Simulation summary

With r2SCAN+rVV10, we obtain for the reaction Ge-S + H2S → Ge-SH + H-S of one molecule with one Ge-S bond in GeS2 in the amorphous state (at one 2.14 Å bond picked for a low transition state, with the attacked Ge bonded to 3 S, and the leaving S to 2 Ge at an angle of 100° to the bond) (remark: this method missed its lab check on reaction energies; a learned potential made the glass; the attacked bond doesn't fully break) a free energy of reaction (each gas at 1 bar, 25 °C) of -0.38 eV, a free energy of reaction (each gas at 1 bar, 400 °C) of 0.23 eV and a free energy of reaction (each gas at 1 bar, 900 °C) of 0.99 eV.

Calculations on the reaction Zr-O + H2 → Zr-H + H-O of one molecule with one Zr-O bond in Zr2Al2O7 in the amorphous state (at one 2.23 Å bond picked for a low transition state, with the attacked Zr bonded to 7 O, and the leaving O to 3 Zr at angles of 87° and 146° to the bond) with r2SCAN+rVV10 (remark: this method missed its lab check on reaction energies; a learned potential made the glass; other bonds change too; the search is unsure in glasses with a metal) yield a free energy of reaction (each gas at 1 bar, 25 °C) of 1.21 eV, a free energy of reaction (each gas at 1 bar, 400 °C) of 1.74 eV and a free energy of reaction (each gas at 1 bar, 900 °C) of 2.46 eV.

Calculations on the reaction Si-Si + HBr → Si-Br + H-Si of one molecule with one Si-Si bond in hydrogenated amorphous Si network (H12Si108) in which 10% of the atoms are H (at one 2.29 Å bond picked as typical, with the attacked Si bonded to 1 H and 3 Si, and the leaving Si to 4 Si at angles of 103°, 113° and 123° to the bond) with r2SCAN+rVV10 (remark: this method missed its lab check on reaction energies; a learned potential made the glass; other bonds change too; some cells of the glass have a lower form; the attacked bond doesn't fully break) yield a free energy of reaction (each gas at 1 bar, 25 °C) of 1.31 eV, a free energy of reaction (each gas at 1 bar, 400 °C) of 1.88 eV and a free energy of reaction (each gas at 1 bar, 900 °C) of 2.60 eV.

Calculations on the reaction Si-N + HCl → Si-Cl + H-N of one molecule with one Si-N bond in silicon-rich hydrogenated amorphous silicon nitride (SiN:H) with 13% H (modelled as Si52N56H16) (at one 1.76 Å bond picked for a low product, with the attacked Si bonded to 1 H, 2 N and 1 Si, and the leaving N to 3 Si at angles of 119° and 125° to the bond) with r2SCAN+rVV10 (remark: this method missed its lab check on reaction energies; the glass is a bond-switching model) yield a free energy of reaction (each gas at 1 bar, 25 °C) of -0.37 eV, a free energy of reaction (each gas at 1 bar, 400 °C) of 0.22 eV and a free energy of reaction (each gas at 1 bar, 900 °C) of 0.97 eV.